Simulation summary

[PBE0-D3(BJ)] gas-phase reaction TaF5(NH2Me) → TaF5 + MeNH2 (remark: not checked against measurements): bond dissociation enthalpy, ΔH_298 = 135.7 kJ mol⁻¹, molar reaction entropy Δ_rS_m at 298 K and 1 bar = 153 J/(mol K)
[ωB97M(2)//PBE0-D3(BJ)] gas-phase reaction FeF → Fe + F (remark: a ground state's spin is unsure): bond dissociation enthalpy, ΔH_298 = 457.6 kJ mol⁻¹
[CCSD(T)//PBE0-D3(BJ)] gas-phase reaction RuCpEt(CO)2 → RuEt(CO)2 + Cp (remark: not checked against measurements): bond dissociation enthalpy, ΔH_298 = 398.3 kJ mol⁻¹
[r2SCAN-D4//PBE0-D3(BJ)] gas-phase reaction P(SMe)3 → P(SMe)2 + SMe (remark: not checked against measurements): bond dissociation enthalpy, ΔH_298 = 241.4 kJ mol⁻¹
[r2SCAN-D4//PBE0-D3(BJ)] gas-phase reaction AlCl3(AsH3) → AlCl3 + AsH3 (remark: this method missed its lab check): bond dissociation enthalpy, ΔH_298 = 61.5 kJ mol⁻¹
[PBE0-D3(BJ)] gas-phase reaction Rh(hfac)(cod) → Rh(cod) + hfac, cod: 1,5-cyclooctadiene, hfac: hexafluoroacetylacetonato (remark: not checked against measurements): bond dissociation enthalpy, ΔH_298 = 451.9 kJ mol⁻¹, molar reaction entropy Δ_rS_m at 298 K and 1 bar = 233 J/(mol K)
[ωB97M-V//PBE0-D3(BJ)] the gas-phase reaction BHEt2 → BEt2 + H (remark: not checked against measurements): bond dissociation enthalpy, ΔH_298 = 437.4 kJ mol⁻¹, Gibbs free energy of reaction at 298 K and 1 bar = 403 kJ mol⁻¹, Gibbs free energy of reaction at 500 K and 1 bar = 378 kJ mol⁻¹, Gibbs free energy of reaction at 700 K and 1 bar = 352 kJ mol⁻¹
[ωB97M-V//PBE0-D3(BJ)] the gas-phase reaction SiF3(OMe) → SiF3 + OMe (remark: not checked against measurements): bond dissociation enthalpy, ΔH_298 = 522.2 kJ mol⁻¹, Gibbs free energy of reaction at 298 K and 1 bar = 473 kJ mol⁻¹, Gibbs free energy of reaction at 500 K and 1 bar = 438 kJ mol⁻¹, Gibbs free energy of reaction at 700 K and 1 bar = 403 kJ mol⁻¹
[PBE0-D3(BJ)] the gas-phase reaction ZnMe(O2CH) → ZnMe + O2CH (remark: not checked against measurements): bond dissociation enthalpy, ΔH_298 = 421.7 kJ mol⁻¹, molar reaction entropy Δ_rS_m at 298 K and 1 bar = 156 J/(mol K)
[CCSD(T)//PBE0-D3(BJ)] the gas-phase reaction SiI3 → SiI2 + I: bond dissociation enthalpy, ΔH_298 = 143.8 kJ mol⁻¹
[CCSD(T)//PBE0-D3(BJ)] gas-phase reaction BMe3(CO) → BMe3 + CO: bond dissociation enthalpy, ΔH_298 = 3.3 kJ mol⁻¹
[ωB97M-V//PBE0-D3(BJ)] gas-phase reaction Nb(iBu)Cl4 → NbCl4 + iBu (remark: not checked against measurements): bond dissociation enthalpy, ΔH_298 = 149.9 kJ mol⁻¹, Gibbs free energy of reaction at 298 K and 1 bar = 89 kJ mol⁻¹, Gibbs free energy of reaction at 500 K and 1 bar = 46 kJ mol⁻¹, Gibbs free energy of reaction at 700 K and 1 bar = 5 kJ mol⁻¹
[ωB97M(2)//PBE0-D3(BJ)] gas-phase reaction Zr(OH)(OMe)3 → Zr(OH)(OMe)2 + OMe (remark: not checked against measurements): bond dissociation enthalpy, ΔH_298 = 468.1 kJ mol⁻¹
[PBE0-D3(BJ)] gas-phase reaction Ge(NMe2)3(OiPr) → Ge(NMe2)2(OiPr) + NMe2 (remark: not checked against measurements): bond dissociation enthalpy, ΔH_298 = 291.4 kJ mol⁻¹, molar reaction entropy Δ_rS_m at 298 K and 1 bar = 210 J/(mol K)
[r2SCAN-D4//PBE0-D3(BJ)] gas-phase reaction SiMe3(hfac) → SiMe3 + hfac, hfac: hexafluoroacetylacetonato (remark: not checked against measurements): bond dissociation enthalpy, ΔH_298 = 422.3 kJ mol⁻¹
[CCSD(T)//PBE0-D3(BJ)] gas-phase reaction P(iBu)3 → P(iBu)2 + iBu: bond dissociation enthalpy, ΔH_298 = 299.1 kJ mol⁻¹
[ωB97M(2)//PBE0-D3(BJ)] the gas-phase reaction Zn(NMe2)(OiPr) → Zn(NMe2) + OiPr (remark: not checked against measurements): bond dissociation enthalpy, ΔH_298 = 373.3 kJ mol⁻¹
[ωB97M-V//PBE0-D3(BJ)] gas-phase reaction GaMe2(nPr) → GaMe2 + nPr (remark: not checked against measurements): bond dissociation enthalpy, ΔH_298 = 299.7 kJ mol⁻¹, Gibbs free energy of reaction at 298 K and 1 bar = 246 kJ mol⁻¹, Gibbs free energy of reaction at 500 K and 1 bar = 209 kJ mol⁻¹, Gibbs free energy of reaction at 700 K and 1 bar = 171 kJ mol⁻¹
[PBE0-D3(BJ)] gas-phase reaction ZnCl2(AsH3) → ZnCl2 + AsH3 (remark: not checked against measurements): bond dissociation enthalpy, ΔH_298 = 32.3 kJ mol⁻¹, molar reaction entropy Δ_rS_m at 298 K and 1 bar = 97 J/(mol K)
[r2SCAN-D4//PBE0-D3(BJ)] gas-phase reaction Sc(iPr)3 → Sc(iPr)2 + iPr (remark: not checked against measurements): bond dissociation enthalpy, ΔH_298 = 244.7 kJ mol⁻¹
[PBE0-D3(BJ)] gas-phase reaction Ru(C2H4)(CO)4 → Ru(C2H4)(CO)3 + CO (remark: this method missed its lab check): bond dissociation enthalpy, ΔH_298 = 146.2 kJ mol⁻¹, molar reaction entropy Δ_rS_m at 298 K and 1 bar = 161 J/(mol K)
[PBE0-D3(BJ)] the gas-phase reaction SiI4 → SiI3 + I: bond dissociation enthalpy, ΔH_298 = 262.6 kJ mol⁻¹, molar reaction entropy Δ_rS_m at 298 K and 1 bar = 154 J/(mol K)
[ωB97M(2)//PBE0-D3(BJ)] gas-phase reaction HfCp2Me2 → HfCpMe2 + Cp (remark: not checked against measurements): bond dissociation enthalpy, ΔH_298 = 459.8 kJ mol⁻¹
[ωB97M-V//PBE0-D3(BJ)] the gas-phase reaction TiCl(NMe2)3 → Ti(NMe2)3 + Cl: bond dissociation enthalpy, ΔH_298 = 466.8 kJ mol⁻¹, Gibbs free energy of reaction at 298 K and 1 bar = 425 kJ mol⁻¹, Gibbs free energy of reaction at 500 K and 1 bar = 396 kJ mol⁻¹, Gibbs free energy of reaction at 700 K and 1 bar = 368 kJ mol⁻¹